A (111) slab of Fe [#225] (t_film = 5.9 Å) was studied in optB86b-vdW+SOC, where its electronic DOS in a window of about ±0.2 eV centered on the Fermi energy equals 2.158 states/eV per atom and its maximum absolute m_orb over all atomic sites equals 0.035 Bohr magnetons.
wolframite-type VInO4 [#13] was studied in r2SCAN, where its lattice constant a equals 4.745 angstrom, its b-axis lattice constant equals 5.635 angstrom and its c-axis lattice parameter equals 4.952 angstrom.
Rh2Ir5Pt [C222] was studied in PBEsol, where its incompressibility equals 354 GPa.
Within SevenNet-l3i5 (machine-learned potential), ZrCu3NaSe2S2 [#35] is found to have a formation energy from the elements of -0.75 eV/atom.
Within r2SCAN, Ge substituting for Si (8-fold site) in V3Ni4Si4 [Immm] (1 in 12) (remark: doubtful) is found to have a M_tot per cell of 10.33 Bohr magnetons.
Within PBEsol+DMFT, Ni4MnY2P3 [#115] is found to have a long-time d-shell moment in the paramagnet (maximum over sites) of 3.448 Bohr magnetons and a largest equal-time local magnetic moment of any d shell of 3.616 Bohr magnetons.
Lu2Sr2BaO5Te [#107] was studied in BEEF-vdW, where its average volume per atom equals 20.1 Å³/atom.
A (010) slab of ordered Mg0.5Hg0.5S [#33] (t_film = 8.1 Å) was studied in HSE12s, where its calculated smallest direct gap equals 3.062 eV.
Within r2SCAN, the (110) surface of V8Co [I4/mmm] (6.2 Å film) is found to have a work function φ of 4.92 eV.
Cr-site Mo (13-fold site) in RhCr5 [#123] (1/20 substitution) was studied in r2SCAN+rVV10 (remark: doubtful), where its electronic DOS in a window of about ±0.4 eV centered on the Fermi energy equals 0.604 states/eV per atom, its spin polarization P close to the Fermi level equals 65.91 %, its M_tot per cell equals 12.43 Bohr magnetons and its highest spin magnetic moment among all atomic sites equals 2.898 Bohr magnetons.
Within PBEsol, the (10-10) surface of MoPt5 [P-62m] (16.6 Å film) is found to have a work function φ of 5.38 eV.
Co-site Pd in AlCoLa [#57] (1/8 substitution) was studied in vdW-DF-C09, where its electronic DOS in a window of about ±0.4 eV centered on the Fermi energy equals 0.792 states/eV per atom.
Within rev-vdW-DF2, Mo-site Ge in 2H-MoTe2 [#194] (1/8 substitution) is found to have a substitutional energy of 3.06 eV.
An atomically thin sheet of MnCaCl6 [#5] (2 ML) was studied in HISS, where its highest spin magnetic moment among all atomic sites equals 3.367 Bohr magnetons.
Within HSE06, Si2SO3 [#5] is found to have a mean separation ⟨d⟩ between sulfur and its 2 closest neighbors of 2.109 angstrom and a mean separation ⟨d⟩ between oxygen and its 2 closest neighbors of 1.618 angstrom.
Within r2SCAN, Pt3Sc2Ca [#123] is found to have a formation energy from the elements of -1.23 eV/atom.
Within LDA, a (010) slab of Ti5Sb [#65] (t_film = 13.0 Å) is found to have a calculated electronic band gap of 0.00 eV.
A (100) slab of Ag2NaAsO4 [#121] (t_film = 4.9 Å) was studied in LDA (remark: doubtful: it includes the strain energy of another functional's geometry), where its surface formation energy equals 0.64 J/m².
The (100) surface of Ca2Pt2Pd2P3 [I-4m2] (4.1 Å film) was studied in r2SCAN (remark: doubtful: it includes the strain energy of another functional's geometry), where its surface formation energy equals 1.30 J/m².
Ba3Se2Po [#164] was studied in PET-MAD-S 1.6+D3(BJ) (machine-learned potential), where its Hill shear modulus equals 21.16 GPa, its VRH Young's modulus equals 53.53 GPa, its single-crystal elastic constant C11 equals 65.67 GPa, its single-crystal elastic constant C12 equals 21.29 GPa, its single-crystal elastic constant C13 equals 28.09 GPa and its single-crystal elastic constant C33 equals 55.18 GPa.
MgGaAlO4 [C2/m] was studied in HSE06, where its calculated widest DOS gap near the Fermi level EF equals 5.610 eV and its calculated E_LUMO − E_HOMO equals 5.610 eV.
Within r2SCAN+SOC, a (110) slab of ZnRu2W [#225] (t_film = 4.3 Å) is found to have a work function φ of 4.88 eV.
Nb-site As (8-fold site) in Nb5Si3 [#193] (1/20 substitution) was studied in HISS, where its electronic DOS in a window of about ±0.4 eV centered on the Fermi energy equals 0.475 states/eV per atom.
A (100) slab of In3Se2 [#43] (t_film = 12.1 Å) was studied in r2SCAN (remark: doubtful: it includes the strain energy of another functional's geometry), where its surface formation energy equals 0.16 J/m².